Crystal; Space group; Case; Theory; Result
tetragonal Rb2SbSeCl5; #107; -; vdW-DF3-opt1; volume 28 Å³/atom
monoclinic Mg2SnZnO4; #10; pressurized to 16 GPa; SCAN; calculated band gap 0.2 eV
Fe3Ir2PdNi6; Pmm2; +1.2% biaxial strain in the (001) plane; DFT (r2SCAN); calculated band gap 0.0 eV
MoCrSb4; Cm; +2.4% biaxial strain in the (001) plane; DFT-PBEsol; "density of states within about 0.4 eV of the Fermi level 0.550 states/eV per atom; largest spin moment on one atom 2.124 μB; energy relative to the unstrained cell 11.94 meV/atom; mean in-plane stress, positive in tension 3.696 GPa"
cubic Y6Sc2O; #225; -; MACE-MPA-0 (machine-learned potential); formation energy -0.6 eV/atom
rhombohedral HfTa2AlC3; #160; -; PET-OMat-S (machine-learned potential); lowest optical phonon at the zone centre (negative if imaginary) 79.17 cm⁻¹
hexagonal MgSc2N; #194; -; MS1; density of states within about 0.2 eV of the Fermi level 0.902 states/eV per atom
GeBi6Te10; R-3m; -; rMS-RPBEl; calculated band gap 0.6 eV
triclinic Li3TaNb2Co3Al3; #1; -; DFT-PBEsol; formation energy -0.2 eV/atom
tetragonal Sn2SO5; #114; -; SevenNet-0 (machine-learned potential); formation energy -1.4 eV/atom
orthorhombic RbAg3F6; #65; constrained to the KAg3F6 lattice; DFT (LDA); density of states within about 0.2 eV of the Fermi level 0.411 states/eV per atom
tetragonal PtCu2Al3; #123; -; HSEsol; density of states within about 0.2 eV of the Fermi level 0.191 states/eV per atom